First-principles data

## model SiOCH: methylated a-SiO2, 2.8 Si-CH3 nm⁻², 1.4 OH nm⁻², 1,2,4-triazole adsorbed, supercell area 1.45 nm², p_gas = 10 Pa
transition-state theory on HSE06-D3(BJ)//r²SCAN+rVV10 results
remark: not checked against measurements; one patch of a glass that a learned potential made; the slab may have a lower form
log10(θ) at adsorption-desorption equilibrium for the intact molecule, 250 °C, reactions ignored: -3.7

## reaction RhCp(CO)2* → RhCp(CO)* + CO* on Al/Rh-terminated RhAl(110)
RPBE//rev-vdW-DF2 results
remark: this method puts whole depositions too far uphill
surface reaction energy ΔE, each adsorbate in its own cell: -0.80 eV

## NaCl-type MgO with 1 Be substituted for Mg per 16 formula units, (111) film clamped to the lattice of TiN, space group Cm, pseudocubic axes a ≤ b ≤ c
PBEsol on r²SCAN+rVV10 geometries results
remark: this method missed its lab check
ε∞ along a: 3.20
ε^∞_bb: 3.20
high-frequency dielectric constant along c: 3.20

## unsupported 6-cation-layer (100) slab cleaved from ferroelectric o-Hf0.5Zr0.5O2 (Pca21), polar axis: c, cation order: alternating Hf/Zr planes, cell: 1×2, adsorbates: none
HSE06 on r²SCAN+rVV10 geometries results
remark: this method missed its lab check; the k-mesh can miss a band edge
ionization energy from the bulk VBM at the positive polar surface: 8.53 eV
IE from the bulk valence band edge (P⁻ face): 8.72 eV

## a-InZnO (In:Zn = 2:1), O atom (bonded to 2 In and 2 Zn at 1.94 to 2.27 Å), melt-quench model no. 1, without defects
HSE06 on r²SCAN geometries results
remark: such values missed their lab check; a learned potential made the glass
¹⁷O NMR quadrupolar coupling parameter C_Q: -0.90 MHz

## CO on P's site in free-standing monolayer phosphorene
r²SCAN+rVV10 results
remark: such values missed their lab check
acceptor ionization energy (0/1-): 0.64 eV
(0/1-) acceptor level below the conduction band: 0.39 eV
position of the 0/-1 defect transition level relative to E_vac: -4.56 eV

## amorphous Al2O3 with 7.2 OH/nm², reaction O-H* + HfCl4 → O-HfCl3* + HCl at a full inhibitor layer of acetylacetone (enol) (bound by Hacac + OH* → C5H7O2* + H2O; 3.6 per nm²), supercell area 1.11 nm², p_gas = 10 Pa
transition-state theory on ωB97M-V//r²SCAN+rVV10 results
remark: not checked against measurements; one patch of a glass that a learned potential made; the slab has a lower form; with estimated vibrations
log k (base 10, k in s⁻¹) for the surface reaction from the adsorbed state at 250 °C: -7.7

## surface reaction RuOF4(ads) + AlH2(ads) → RuOF3(ads) + AlH2F(ads) on Ru(0001)
rev-vdW-DF2 results
remark: this method puts whole depositions too far uphill
surface reaction energy ΔE, each adsorbate in its own cell: -2.25 eV

## SiH2Cl on Co/Si-terminated CoSi2(110)
RPBE//rev-vdW-DF2 results
remark: the same calculation in rev-vdW-DF2 missed its lab check
ΔEf (vs. SiH4(g), HCl(g), H2(g)): -1.19 eV

## reaction Cu(hfac)(vtms)* → Cu(CF3C(O)CC(CF3)O)(vtms)* + H* on Al-terminated θ-CuAl2(001) precovered with 15.9 Al per nm², 1.83 nm² cell, hfac: hexafluoroacetylacetonate, vtms: vinyltrimethylsilane, SiC5H12
harmonic transition-state theory on r²SCAN+rVV10//rev-vdW-DF2 results
remark: the same calculation in rev-vdW-DF2 missed its lab check on clean surfaces' barriers; the barrier may be far too high, as the path may not begin at the reactant's lowest pose; may be too fast, as any rise to the separated fragments isn't counted
log10 of the reaction probability per incident gas molecule at 300 °C: -0.4

## the reaction Mo(acac)* + O* → Mo* + CH3C(O)2CHC(CH3)O* on Mo(321), acac: acetylacetonate
r²SCAN+rVV10//rev-vdW-DF2 results
remark: the same calculation in rev-vdW-DF2 missed its lab check; the barrier may be too low, as DFT didn't follow the whole path
ETS − EIS, with the reactants adsorbed separately as the initial state: 2.99 eV

## one Ir atom on free-standing graphene with a divacancy, at the transition state for passing through
r²SCAN+rVV10 results
remark: the spin state depends on the k-mesh
μ_Ir (Hirshfeld): 0.00 μ_B
N↑ − N↓: 0 μ_B

## H–H bond breaking (H2* → 2 H*) on Ir(111) at an acac precoverage of 3.1 per nm², 1.61 nm² cell, acac: acetylacetonate
harmonic transition-state theory on rev-vdW-DF2 results
remark: this method missed its lab check on clean surfaces' barriers; the layer rearranges into a lower form than its reference; the layer has a lower arrangement that the search missed; the search may have missed a lower arrangement of the layer; no saddle, as the path falls straight to the products
log10 kb (s⁻¹ per site, unit coverages) at 300 °C: 8.3

## clean β-Si3N4(0001) surface, C atom (bonded to 3 H and Al) of intact adsorbed AlMe3, adsorbed at a surface density of 0.67 × 10¹⁴ per cm²
HSE06 ΔSCF on r²SCAN+rVV10 geometries results
remark: its lab check passed, but had no case like this; the surface is metastable, as it has a lower form; at best metastable, as a reacted form is lower
C 1s core ionization energy (relative to the vacuum level of the surface with no adsorbate, calibrated using one experimental peak): 290.40 eV

## Fe interstitial inside the layer of free-standing monolayer 2H-WSe2
r²SCAN+rVV10 results
remark: the same atoms are lower as another defect; not checked against measurements
neutral-state formation energy with body-centred cubic iron as the reference phase: 3.80 eV

## amorphous 3:1:2 indium-gallium-zinc oxide, Zn atom (bonded to 4 O and 1 H; to 5 O without the defect; 1.95 Å from the defect) at an O vacancy holding one H (charge +1; as H on metal; the missing O was bonded to 1 In and 3 Zn; nearest metals Zn at 2.0 Å, In at 2.1 Å, Zn at 2.4 Å, Zn at 2.5 Å and Zn at 3.4 Å)
DFT-r2SCAN results
remark: not checked against measurements; a learned potential made the glass; without the cell's charged background, about 0.2 eV higher per unit of positive charge; with the core hole its sign may differ
Zn 1s BE shift (initial state only) vs. mean Zn BE of the defect-free film: 0.37 eV
Zn 1s binding energy shift in the initial-state approximation, relative to the same atom without the defect: 0.54 eV

## Σ59 (553)[1-10] symmetrical tilt grain boundary in face-centered cubic aluminum
DFT-r2SCAN results
distance from the centre of the largest interstitial void to the nearest atomic nucleus: 2.30 Å

## gadolinium-doped Hf0.5Zr0.5O2 in the polar Pca2_1 phase, Gd on 6.25% of cation sites with compensating V_O on 1.56% of O sites, (111) film, +1% epitaxial strain, one Hf15Zr15Gd2O63 SQS supercell
r²SCAN+rVV10 results
average Bader charge of Gd: 2.20 e
average Bader charge of Hf: 2.73 e
average Bader charge of Zr: 2.69 e
average Bader charge of O: -1.36 e

## amorphous 1:1:4 indium-gallium-zinc oxide, Ga atom (bonded to 4 O at 1.82 to 1.88 Å), melt-quench model no. 1, without defects
r²SCAN with semicore states results
remark: such values missed their lab check; a learned potential made the glass
⁷¹Ga quadrupole coupling constant (C_Q): 16.9 MHz

## gaseous BCl2(NSi2H6)⁻, doublet, anion of: dichloro(disilylamino)borane
ωB97X-D3(BJ) results
remark: the ion is at best metastable
maximum Hirshfeld atomic spin population for Cl: 0.11
Hirshfeld spin population on the disilylamido ligand: 0.23

## a-InGaZnO4 (cooling rate 270 K/ps), In atom (bonded to 6 O; to 5 O without the defect; 2.73 Å from the defect) at interstitial H (charge -1; as a hydroxyl; nearest metals In at 2.7 Å, In at 2.8 Å, Ga at 3.2 Å, In at 3.5 Å and Zn at 3.5 Å)
DFT-r2SCAN results
remark: not checked against measurements; a learned potential made the glass; it may ionize in a larger cell; metals trap two of the electrons, and in HSE06 such forms are almost never as stable as charge +1; without the cell's charged background, about 0.2 eV higher per unit of positive charge; with the core hole its sign may differ
In 1s BE shift (initial state only) vs. mean In BE of the defect-free film: -0.11 eV
In 1s binding energy shift in the initial-state approximation, relative to the same atom without the defect: -0.36 eV

## dissociative ionization channel e⁻ + Zn(OSiH3) → SiH3O⁺ + Zn + 2e⁻ (gas phase, rearranged cation)
ωB97M-V//ωB97X-D3(BJ) results
remark: not checked against measurements
thermodynamic threshold (T = 0 K): 8.13 eV

## interstitially incorporated K in amorphous Ti37Al27C36, relaxed from the largest voids, site-averaged
PBEsol on r²SCAN geometries results
remark: the same calculation in r2SCAN missed its lab check; a learned potential made the glass; the glass settled further at some sites; other atoms move most in some hops; some hops end in hardly any well; single hops understate the barrier to diffusion
minimum single-hop barrier: 1.45 eV
formation energy of the saddle-point configuration of the lowest-barrier hop, with μ_K = E(bulk K): 4.20 eV

## W (110), bare, reaction HfCp(NMe2)3 → C11H22HfN3* + H* (by C-H scission; HfCp(NMe2)3 = (cyclopentadienyl)tris(dimethylamido)hafnium) at a full inhibitor layer of bis(dimethylamino)dimethylsilane (bound by SiMe2(NMe2)2 → SiC4H12N* + C2H6N*; 1.3 per nm²), supercell area 1.48 nm², p_gas = 10 Pa
transition-state theory on rev-vdW-DF2//r²SCAN+rVV10 results
remark: not checked against measurements; assumes that the H is carried off; the inhibitors move aside, over an unknown barrier; with estimated vibrations
common logarithm of the net per-site reaction rate in s⁻¹ at 150 °C, competition from other reactions ignored: -16.7
common logarithm of the net per-site reaction rate in s⁻¹ at 250 °C, competition from other reactions ignored: -14.9
common logarithm of the net per-site reaction rate in s⁻¹ at 350 °C, competition from other reactions ignored: -13.6